DFT results

Task: estimate the LAK on r²SCAN geometries result for an O atom (bonded to 1 In and 2 Ga; 2.46 Å from the defect) at an O vacancy holding one H (charge +1; as H on metal; the missing O was bonded to 3 In and 1 Ga; nearest metals In at 2.2 Å, Ga at 2.3 Å, In at 2.3 Å, In at 2.7 Å and Ga at 3.6 Å) in amorphous InGaZnO4 (remark: such values missed their lab check; a learned potential made the glass).
Answer: ¹⁷O NMR quadrupolar coupling parameter C_Q 4.17 MHz